Computed values

cesium aluminum molybdate (CsAlMo2O8) (space group P-3m1) by r²SCAN shifted to the HSE06 gap → real part of the refractive index at 589 nm with the electric field perpendicular to c 1.83, c-axis refractive index at 589 nm 1.86
ZnF3 (space group R-3c) by r²SCAN → bulk elastic modulus 33 GPa
C7H6CuN5 (space group P21) by r²SCAN+rVV10 → hull distance 249 meV/atom, crystal binding energy relative to isolated atoms 4.98 eV atom⁻¹, D_calc 1.93 g/cm3
LaMn3Ti4O12 (space group Im-3) by HSE06 → calculated energy gap for one spin direction 2.52 eV
Cu2Ti3W(PO4)6 (space group P1) by r²SCAN+U → calculated electronic band gap 1.10 eV
RbLiTiS3 (space group C2/c) by r²SCAN → electron effective mass mn* (density of states) 2.0 m₀, effective DOS Nc (T = 300 K) 7e+19 cm^-3, gap to the next-higher conduction band 0.57 eV, hole effective mass 0.95 m₀, density of states effective mass of holes 1.7 m₀, effective density of states in the valence band at 300 K 5.7e+19 cm^-3
Rb7CuAu4O2 (space group Immm) by r²SCAN → O NQCC (absolute value) 3.30 MHz, O NQR frequency ν_NQR (highest line) 0.988 MHz
Mg4RhAg (space group P4/mmm) by r²SCAN → rigidity modulus 42.7 GPa, Young's modulus 106 GPa, Poisson's ratio (μ) 0.24, D_calc 4.74 g/cm3, bulk modulus 64.5 GPa, A^U 1.4